Simulation summary

r2SCAN+rVV10 run on single Sb atom on free-standing graphene with a 3-atom vacancy cluster (trivacancy), where it lands (remark: the spin state depends on the k-mesh) finished: Hirshfeld spin moment of Sb = 0.02 μ_B, net spin moment = 1 μ_B
r2SCAN+rVV10 run on one Sb atom on free-standing monolayer 1T-TiS2 with two S vacancies, one in each face and as close as they can be, at the transition state for passing through (remark: the spin state depends on the k-mesh) finished: Hirshfeld spin moment of Sb = 0.00 μ_B, net spin moment = 2.99 μ_B
r2SCAN+rVV10 run on one Sb atom on free-standing pristine monolayer 1T-SnS2, at its deepest site (remark: the spin state depends on the k-mesh) finished: Hirshfeld spin moment of Sb = 0.05 μ_B, net spin moment = 1 μ_B
r2SCAN+rVV10 run on one antimony atom on an unsupported 1T-ZrS2 monolayer with two sulfur vacancies, one on each side, at the closest possible distance, where it lands (remark: the spin state depends on the k-mesh) finished: Hirshfeld spin moment of Sb = 0.00 μ_B, net spin moment = 1 μ_B